Q: What does DFT (r2SCAN) give for the (001) facet of Ga$_{2}$MoWB$_{2}$ (Pmmn)?
A: The vacuum work function is 4.0 eV.

Q: What does DFT (r2SCAN) give for ZnPt$_{8}$K$_{2}$ (R$\bar{3}$m)?
A: The calculated electronic band gap is 0.0 eV.

Q: What does HSE06 (on a learned potential's structures, which DFT didn't relax again where its forces were small, with any size correction from that potential's own relaxations, and in HSE06's lattice) give for VCa$_{2}$O$_{4}$ (Pbam)?
A: The HSE06 migration barrier of interstitial Cu along the lowest-energy path is 1.49 eV.

Q: What does HSEsol give for InNaKRbCl$_{6}$ (P2$_{1}$)?
A: The formation enthalpy is -1.8 eV/atom.

Task: estimate the DFT (r2SCAN) result for AlCo$_{5}$Th$_{4}$Y$_{8}$ (Immm).
Answer: net spin moment 0.0 Bohr magnetons per atom

Q: What does DFT (r2SCAN) give for the (10-11) surface of Hf6TiN8 (P63mc)?
A: The r2SCAN E$_{ads}$(H$_{2}$, molecular) is -0.25 eV.

Task: estimate the DFT (r2SCAN) result for Th$_{2}$GeTe (R$\bar{3}$m).
Answer: B$_{0}$ 81 GPa

Q: What does DFT (r2SCAN) give for Ti$_{2}$Au$_{2}$AgNaO$_{6}$ (C2) (remark: no self-trapped carrier was found)?
A: The electron self-trapping energy is 0.00 eV.